When monolayer α-In2Se3 (tetrahedral In down) on ZrC(100) is calculated with r2SCAN+rVV10 with HSE06 band edges (remark: this method failed a lab check: a barrier's change between two contacts, against spectra), the n-type SBH is 0.178 eV and the p-type SBH is 1.36 eV.
We ran r2SCAN+rVV10 with HSE06 band edges on an YSi2 (101) (I4_1/amd) contact on ZrO2 (110) (P2_1/c) (remark: this method failed a lab check: a barrier's change between two metals on one substrate) and found that its n-type SBH is 1.02 eV and its p-type SBH is 4.19 eV.